Computed values

HSE06 run on 4H-silicon carbide, pair made of a F interstitial defect and a F interstitial defect, 4H polytype, charge -1, spin 1/2, about Cs symmetry, nucleus: F with 1 Si at 1.70 Å, part of the defect, 2.21 Å from the atom with the most spin, mean of 2 alike (remark: this charge is never the stable one; in a test radical the isotropic part was over 25% off the all-electron value) finished: smallest-magnitude principal value of the ¹⁹F hyperfine tensor = 243 MHz, principal value of A(¹⁹F) with the second-largest magnitude = 244 MHz, largest-magnitude ¹⁹F HFC tensor principal component = 460 MHz, core-polarization contribution to the isotropic ¹⁹F hyperfine constant = -43.0 MHz
r²SCAN run on amorphous phase of In-Ga-Zn-O with 3:1:2 cation stoichiometry, O atom (bonded to 3 In and 1 Zn; 2.78 Å from the defect) at interstitial H (charge -1; as a hydroxyl; nearest metals In at 2.3 Å, In at 2.4 Å, In at 2.4 Å, In at 2.8 Å and In at 2.9 Å) (remark: not checked against measurements; a learned potential made the glass; it may ionize in a larger cell; metals trap two of the electrons, and in HSE06 such forms are almost never as stable as charge +1; without the cell's charged background, about 0.2 eV higher per unit of positive charge; with the core hole its sign may differ) finished: O 1s XPS binding energy shift (initial-state approximation) referenced to the mean of all O sites in the defect-free film = -0.48 eV, initial-state O 1s core-level binding energy shift relative to the same atom in the defect-free structure = 0.05 eV